DFT results

- ordered Hg0.5Cd0.5S0.5Te0.5 (R3m), -1% equibiaxial strain in (0001): PBEsol (remark: without LO-TO splitting) ω_max(Γ) 259 cm^-1
- CaFeIrGe2 (I-4m2), (100) biaxial strain, ε∥ = +1.5%, ε⊥ = 0: PBEsol+DMFT maximum PM-phase persistent d-shell moment 1.437 μB, maximum short-time (τ = 0) d-shell moment 2.145 μB, quasi-particle mass in units of the bare band mass 2.472
- AgLuS2 (R-3m): r²SCAN (remark: doubtful) directionally averaged hole effective mass (harmonic mean) 0.371 mₑ
- ScZrP2 (R-3m), uniaxial strain ε = -2.4% along [0001]: r²SCAN length of lattice vector a 3.769 Å, c-axis length 17.98 Å, volumetric mass density 4.463 g/cm³, avg. NN distance rNN 2.640 Å, shortest P–neighbor distance in the first coordination shell 2.638 Å, distance from phosphorus to the furthest atom in its first coordination sphere 2.646 Å